Crystal  Symmetry  System  Functional  Remark  Result
TiN(111) with θ(O) = 1 at the next N sites and θ(H) = 1/3 on top of the O  -  bis(cyclopentadienyl)dimethylhafnium adsorbed, in-plane cell area 0.93 nm², pressure of the gas 10 Pa  transition-state theory on r²SCAN+rVV10  not checked against measurements  log10 of the fractional coverage of physisorbed or chemisorbed intact molecules in equilibrium with the gas at 250 °C, not counting reactions -5.4
an O vacancy with added H near the interface of HfO2 on Si(001)  -  0.3 Å into the amorphous HfO2 from interface 1, the upper (001) face of Si against HfO2  HISS  one site in one model; the defect moves or rebonds away from this site; a nearby site is lower; the passivant doesn't stay bonded at the defect; includes a wider rearrangement of the stack; not checked against measurements  binding energy relative to an isolated H atom with the Fermi level at the Si valence band maximum (positive = bound) 5.49 eV; E$_{bind}$ (isolated H atom reference, E$_F$ = E$_V$ + E$_g$/2 of Si, > 0 if bound) 3.38 eV
GaN  -  Ge substituting for Ga complexed with H at an interstitial site, M$_{tot}$ = 1 μ_B at q = +1, M$_{tot}$ = 0 μ_B at q = 0, metastable state at q = +1  r²SCAN  one charge is never the lowest (negative U); the pair isn't bound at some charges  generalized coordinate change ΔQ, charge states +1/0 2.25 amu^½ Å; largest single-atom relaxation between charge states +1 and 0 0.26 Å
the reaction OSiO* → SiO* + O* on Al-terminated θ-CuAl2(001)  -  -  rev-vdW-DF2  this method missed its lab check; the surface itself rearranges  activation energy (E$_a$) relative to the adsorbed reactant state 0.66 eV
tetragonal (P42/nmc) Hf0.5Zr0.5O2 with Y on 9.38% of the cation sites and P on 9.38% of the cation sites  -  stress-free, one quasi-random Hf13Zr13Y3P3O64 cell  DFT-LDA  not checked against measurements; the tetragonal cell is distorted, and is tetragonal only on average  shortest cell edge in the pseudocubic setting 5.033 Å; intermediate pseudocubic lattice constant 5.075 Å; max(a$_{pc}$, b$_{pc}$, c$_{pc}$) 5.122 Å
the aqueous conversion of [Bi(C6H5N3)(H2O)8]³⁺ (tricapped trigonal prismatic, singlet, ligand bound by 1 ring N, protonated at ring N) to [Bi(C6H5N3)(H2O)6]³⁺ (capped trigonal prismatic, singlet, ligand bound by 1 ring N, protonated at ring N)  -  balanced by liquid water; ligand, in any protonation state: benzotriazole  LC-ωPBE-D3(BJ)/SMD//B3LYP-D4 with no outer waters  not checked against measurements  ΔG° at 25 °C -5.1 kJ mol⁻¹
low-density amorphous structure of InGaZnO$_4$ at 5.53 grams per cubic centimetre  -  O atom (bonded to 2 In and 1 Ga at 1.87 to 2.01 Å), defect-free, melt-quenched sample 5  r²SCAN  such values missed their lab check; a learned potential made the glass  ¹⁷O C_Q 5.26 MHz; η (EFG) 0.38
polar orthorhombic (Pca21) HfO2 with Y on 3.12% of the cation sites and Nb on 3.12% of the cation sites  -  stress-free, one quasi-random Hf30YNbO64 cell, uniform polarization reversal with the polar and spacer layers swapping roles  r²SCAN  not checked against measurements; another path to the same state is lower  activation barrier for ferroelectric switching 59.3 meV per formula unit
slab of Si(111) whose top-layer atoms are each capped with one H  -  etch step (*Si)SiH2(OH) + H2O(g) → *SiH + SiH2(OH)2(g) (H2O breaking the last Si-Si back bond), 1.15 nm² slab model  r²SCAN+rVV10  its k-points omit Γ, so the gap may be too wide  highest occupied level of the slab relative to the vacuum level before reaction -5.25 eV; vacuum-referenced lowest unoccupied eigenvalue of the slab prior to the step -3.82 eV; highest occupied energy level of the slab relative to vacuum after the reaction step and removal of any gaseous product -5.05 eV
BN  F-43m  interstitial Ta  G0W0@r²SCAN + r²SCAN relaxation energies  a lower state may be missing; spin-orbit coupling matters here, and is left out; less sure for a partly filled d or f shell; an unsure finite-size correction; a charge may not be stable; the host's gap may be too narrow; the guest may have taken a host atom's site; not converged with the cell's size; not checked against measurements  charge-state transition level (5+/4+) referenced to the VBM 1.02 eV; charge-state transition level (4+/3+) referenced to the VBM 1.16 eV
ferroelectric orthorhombic phase of HfO$_2$ with 6.25% Ce on cation sites, the dopants filling neighbouring cation layers perpendicular to [010] one after another  -  homogeneous switching, Pca2_1 → Pbcm → Pca2_1 with O crossing the cation planes, stress-free Hf$_{30}$Ce$_2$O$_{64}$ cell  r²SCAN+rVV10  not checked against measurements  activation barrier for ferroelectric switching 168.3 meV per formula unit; end-point energy difference of the switching path (final minus initial) at fixed dopant arrangement -0.1 meV per formula unit; ½ΔP on switching, c-axis component 68.9 μC cm⁻²
gaseous RuI3  -  -  ωB97M-V//PBE0-D3(BJ)  -  ground-state spin multiplicity 4
a parallel bilayer of WSe2 in AbA BcB stacking  -  under a vertical pressure of 0.5 GPa, sites lettered from the bottom, anions in capitals  rev-vdW-DF2  not checked against measurements  Δφ (electrostatic potential in vacuum, above minus below) -60.5 mV; interlayer shear mode frequency in the rigid-layer approximation 16.3 cm⁻¹; LB mode frequency (rigid-layer approximation) 28.0 cm⁻¹; energy splitting of the two highest occupied bands at K 70 meV; mean on-site electrostatic potential of the top layer with respect to that of the bottom layer -58.2 mV
organosilicate glass (SiCOH) with CH3/Si = 1/3 (Si$_{30}$C$_{10}$O$_{55}$H$_{30}$ model)  -  reaction Si-O + H2 → Si-H + H-O of one molecule with one Si-O bond, a single typical 1.61 Å bond between the attacked Si (bound to 4 O) and the leaving O (bound to 2 Si, bond angle 132°)  r²SCAN+rVV10  not checked against measurements; the glass is a bond-switching model  insertion energy of the intact molecule from the gas phase to a site beside the bond in the empty glass -0.09 eV
bixbyite In$_2$O$_3$  -  N substituting for O complexed with N substituting for O, charge +3, spin 1/2, about C1 symmetry, nucleus: N with 1 N at 1.18 Å and 2 In at 2.34 to 2.45 Å, part of the defect, 1.18 Å from the atom with the most spin  r²SCAN on HSE06 geometries  in a test radical the isotropic part was over 25% off the all-electron value  ¹⁴N isotropic hyperfine coupling constant 15.9 MHz; b(¹⁴N) in A∥ = a + 2b 22.8 MHz
As substituting for Si at the Σ5 (210)[001] symmetric tilt grain boundary in fluorite NiSi2  -  substituting for Si 1.0 Å from the boundary plane, one solute atom per 1.30 nm²  r²SCAN  not checked against measurements  E$_{seg}$ relative to a substitutional site in bulk NiSi$_2$ (negative if bound) -0.63 eV